Calculated properties

* BaAg2Ga (R-3m): MS-B86bl formation energy per atom -0.3 eV per atom
* HfZr2Ta3Mn6 (Cmmm): SevenNet-l3i5 (machine-learned potential) formation energy per atom -0.1 eV per atom
* YZrPSe (R3m): LAK formation energy per atom -1.6 eV per atom
* RuNiCu (I4mm): r2SCAN formation energy per atom 0.2 eV per atom
* Au2In2SnSb (R3m): r2SCAN+SOC (remark: doubtful: it includes the strain energy of another functional's geometry) formation energy per atom -0.1 eV per atom
* MgPd2Ag (Fm-3m): r2SCAN+D3(BJ)-ATM formation energy per atom -0.4 eV per atom
* Al2Tl2SSe3 (P3m1): MACE-MPA-0 (machine-learned potential) formation energy per atom -0.7 eV per atom
* Pb4SnSe2Te3 (R3m): r2SCAN formation energy per atom -0.5 eV per atom